Simulation summary

formula & symmetry & theory & remark & net magnetic moment μ [μ_B/atom] \\
\hline
KHoW2O8 & C2/c & hybrid DFT (HSE06) & 4f moments left out & 0.00 \\
orthorhombic FeB4 & - & r2SCAN+rVV10 & the magnetic order is undecided & 0.03 \\
HfZrCu2Ga2 & P-6m2 & DFT (r2SCAN) & - & 0.00 \\
tetragonal PbO & - & HSE06+D3 & - & 0.00 \\
Ir4Al & I4/m & DFT (r2SCAN) & - & 0.00 \\
ScInTe3 & R3m & HSE06+D3 & - & 0.00 \\
La18Mn8AlSb36 & C2 & DFT (r2SCAN) & the magnetic order is undecided & 0.14 \\
Ba2ZrSnO6 & Fm-3m & hybrid DFT (HSE06) & - & 0.00 \\
Er2TeO6 & P42/mnm & hybrid DFT (HSE06) & 4f moments left out & 0.00 \\
Hf6NiSb2 & P-62m & r2SCAN+rVV10 & - & 0.00 \\
CaIn2 & P63/mmc & DFT (r2SCAN) & - & 0.00 \\
Sc3GaO6 & R-3 & DFT (r2SCAN) & - & 0.00 \\
ThSnGe & Cmcm & r2SCAN+rVV10 & - & 0.00 \\
NbSi23O48 & P1 & DFT (r2SCAN) & the magnetic order is undecided & 0.01 \\
Sc2Si3 & P-1 & DFT (r2SCAN) & - & 0.00 \\
KLiS & P63/mmc & DFT (r2SCAN) & - & 0.00 \\